1. LaSc2NiRh2Sn3 (No. 38), 119Sn Mössbauer effect: r2SCAN average Mössbauer isomer shift (IS) referenced to CaSnO3 or SnO2 1.76 mm/s
2. Ca2Cu3ZnSn4 (No. 115), 119Sn Mössbauer effect: r2SCAN average Mössbauer isomer shift (IS) referenced to CaSnO3 or SnO2 1.88 mm/s
3. Cu2NiSnSe4 (No. 1), 119Sn Mössbauer effect: r2SCAN average Mössbauer isomer shift (IS) referenced to CaSnO3 or SnO2 1.98 mm/s
4. La2Pd3AgSn4 (P-4m2), 119Sn Mössbauer spectrum: r2SCAN average Mössbauer isomer shift (IS) referenced to CaSnO3 or SnO2 1.76 mm/s
5. Ba2Pd4Sn3 (No. 64), 119Sn Mössbauer effect: r2SCAN average Mössbauer isomer shift (IS) referenced to CaSnO3 or SnO2 1.97 mm/s
6. Sc3Pd4Sn4 (No. 71), 119Sn Mössbauer effect: r2SCAN average Mössbauer isomer shift (IS) referenced to CaSnO3 or SnO2 1.67 mm/s
7. Mg2Sn3O8 (No. 12), 119Sn Mössbauer effect: r2SCAN average Mössbauer isomer shift (IS) referenced to CaSnO3 or SnO2 0.21 mm/s
8. Ca6Zn2Sn (No. 71), 119Sn Mössbauer effect: r2SCAN average Mössbauer isomer shift (IS) referenced to CaSnO3 or SnO2 1.90 mm/s
9. SnF2 (No. 9), 119Sn Mössbauer effect: r2SCAN+rVV10 average Mössbauer isomer shift (IS) referenced to CaSnO3 or SnO2 3.64 mm/s
10. Sr2InSn6 (No. 71), 119Sn Mössbauer effect: r2SCAN average Mössbauer isomer shift (IS) referenced to CaSnO3 or SnO2 2.34 mm/s
11. Ca2MgIr2Sn3 (No. 8), 119Sn Mössbauer effect: r2SCAN average Mössbauer isomer shift (IS) referenced to CaSnO3 or SnO2 1.74 mm/s
12. Sr3Zn4Sn4 (No. 71), 119Sn Mössbauer effect: r2SCAN average Mössbauer isomer shift (IS) referenced to CaSnO3 or SnO2 2.04 mm/s
13. La2Sn5Ge (No. 107), 119Sn Mössbauer effect: r2SCAN average Mössbauer isomer shift (IS) referenced to CaSnO3 or SnO2 2.46 mm/s
14. In12GaSn3 (No. 123), 119Sn Mössbauer effect: r2SCAN average Mössbauer isomer shift (IS) referenced to CaSnO3 or SnO2 2.79 mm/s
15. CsRbSn2Bi2 (No. 156), 119Sn Mössbauer effect: r2SCAN+rVV10 average Mössbauer isomer shift (IS) referenced to CaSnO3 or SnO2 2.48 mm/s
16. Th2Cd3Sn3 (No. 47), 119Sn Mössbauer effect: r2SCAN average Mössbauer isomer shift (IS) referenced to CaSnO3 or SnO2 2.25 mm/s
17. Mg2Rh3Sn2 (No. 160), 119Sn Mössbauer effect: r2SCAN average Mössbauer isomer shift (IS) referenced to CaSnO3 or SnO2 1.48 mm/s
18. CaPdSn3 (I4mm), 119Sn Mössbauer spectrum: r2SCAN average Mössbauer isomer shift (IS) referenced to CaSnO3 or SnO2 2.20 mm/s
19. Pd10Au11Sn3 (No. 99), 119Sn Mössbauer effect: r2SCAN average Mössbauer isomer shift (IS) referenced to CaSnO3 or SnO2 1.71 mm/s
20. Sr2Au4AlSn3 (P-4m2), 119Sn Mössbauer spectrum: r2SCAN average Mössbauer isomer shift (IS) referenced to CaSnO3 or SnO2 1.83 mm/s
21. ZrTiNi2Sn2 (Pm), 119Sn Mössbauer spectrum: r2SCAN average Mössbauer isomer shift (IS) referenced to CaSnO3 or SnO2 1.52 mm/s
22. Sr2CaPt4Sn3 (No. 115), 119Sn Mössbauer effect: r2SCAN average Mössbauer isomer shift (IS) referenced to CaSnO3 or SnO2 1.66 mm/s
23. ThSn2 (No. 63), 119Sn Mössbauer effect: r2SCAN average Mössbauer isomer shift (IS) referenced to CaSnO3 or SnO2 2.09 mm/s
24. Mg2PtSn2 (No. 2), 119Sn Mössbauer effect: r2SCAN average Mössbauer isomer shift (IS) referenced to CaSnO3 or SnO2 1.94 mm/s
25. BaSn4Te5 (Immm), 119Sn Mössbauer spectrum: r2SCAN+rVV10 average Mössbauer isomer shift (IS) referenced to CaSnO3 or SnO2 3.60 mm/s
26. SrCaSn2S4 (P2/m), 119Sn Mössbauer spectrum: r2SCAN+rVV10 average Mössbauer isomer shift (IS) referenced to CaSnO3 or SnO2 4.12 mm/s
27. SrHg2Sn2 (No. 12), 119Sn Mössbauer effect: r2SCAN average Mössbauer isomer shift (IS) referenced to CaSnO3 or SnO2 2.11 mm/s
28. Li7Sn2 (No. 65), 119Sn Mössbauer effect: r2SCAN average Mössbauer isomer shift (IS) referenced to CaSnO3 or SnO2 1.79 mm/s
29. Sr2Au3Sn5 (No. 72), 119Sn Mössbauer effect: r2SCAN average Mössbauer isomer shift (IS) referenced to CaSnO3 or SnO2 2.16 mm/s
30. AuSn3Sb2 (No. 71), 119Sn Mössbauer effect: r2SCAN+rVV10 average Mössbauer isomer shift (IS) referenced to CaSnO3 or SnO2 2.64 mm/s
31. BaSn3S6 (No. 11), 119Sn Mössbauer effect: r2SCAN+rVV10 average Mössbauer isomer shift (IS) referenced to CaSnO3 or SnO2 1.99 mm/s
32. Au2ZnSn2 (No. 11), 119Sn Mössbauer effect: r2SCAN average Mössbauer isomer shift (IS) referenced to CaSnO3 or SnO2 2.54 mm/s